Calculated properties

With DD-r2SCAN, we obtain for a Ga–Y defect pair (Ga_Al–Y_Al) in alpha-Al2O3 (#167) (charge-state-specific ground-state geometry) (remark: the supercell may bias an open shell's anisotropy; not checked against measurements) a slope of the formation energy with tensile biaxial strain in the (001) plane (charge +1, Fermi level at the valence band top) of -470 meV/%, a slope of the formation energy with tensile strain under uniaxial stress along [100] (charge +1, Fermi level at the valence band top, minimum over orientations) of -189 meV/% and a slope of the formation energy with tensile strain under uniaxial stress along [100] (charge +1, Fermi level at the valence band top, maximum over orientations) of -139 meV/%.

Calculations on C on O's site next to N on O's site in alpha-quartz SiO2 (P3221) (in its lowest form at each charge) with r²SCAN (remark: the supercell may bias an open shell's anisotropy; depends on the cell's size; not checked against measurements) yield a slope of the formation energy with tensile biaxial strain in the (001) plane (charge 0) of 77 meV/%, a slope of the formation energy with tensile strain under uniaxial stress along [100] (charge 0, minimum over orientations) of -39 meV/% and a slope of the formation energy with tensile strain under uniaxial stress along [100] (charge 0, maximum over orientations) of 105 meV/%.